Computed values

formula  space group  system  method  remark  result  measured
Cs2Au2ZnHgTe4  C222  -  WC  -  orientationally averaged effective hole mass (harmonic average) 0.573 mₑ  -
ordered Hg0.25Mg0.75Se0.75Te0.25  P3m1  -  B3LYP+SOC  -  V/N 29.6 Å³ per atom  -
half-Heusler TaRhSn  -  -  N12-SX  -  calculated direct gap Eg,dir 2.310 eV  -
Mo2BP  P63/mmc  in the unit cell of Ta2BP  GGA-PBEsol  -  DOS near EF (about ±0.2 eV) 0.684 states/eV per atom  -
K2AgSb  Cmcm  -1.5% [100] uniaxial strain  PET-OMat-S+D3(BJ) (machine-learned potential)  -  strain energy per atom 0.910 meV per atom; uniaxial stress (+ tensile, − compressive) -0.604 GPa  -
VAlO3  R-3  -  MS-B86bl  -  magnetization M 0.40 μB per atom  -
Hg2MgSTe2  Cm  -  HSE06 hybrid DFT  -  calculated Eg 0.86 eV  -
BaLuO6I  P312  +3% (0001) biaxial strain  HSE06 hybrid DFT  -  calculated direct gap Eg,dir 4.000 eV; strain energy per atom 20.23 meV per atom; mean in-plane normal stress in the tension-positive convention 6.420 GPa  -
ordered BaMg0.25Zn0.75Ge  I-42m  -  PET-OMat-S (machine-learned potential)  without LO-TO splitting  maximum zone-center phonon frequency (no LO-TO splitting) 248 1/cm  -
LuY3Ag2  P4/mmm  -  GGA-PBEsol  -  DOS near EF (about ±0.2 eV) 0.928 states/eV per atom; G_Hill 30.29 GPa; Hill Young's modulus EH 77.74 GPa; second-order elastic constant C11 95.20 GPa; second-order elastic constant C12 42.60 GPa; second-order elastic constant C13 45.11 GPa  -
CrSi2  Fddd  +1% biaxial strain in the (001) plane  PBEsol+DMFT  -  calculated Eg 0.00 eV  unstrained CrSi2 (C40, P6222): band gap = 0.35 eV (thermal gap, resistivity and Hall effect)
In3VNi2Se6  P-62m  -  DFT-LDA  doubtful: the cell and its end members may not have kept one structure  alloy formation enthalpy from the P-6m2 parent compounds InVSe2 and InNiSe2 42.15 meV per atom  -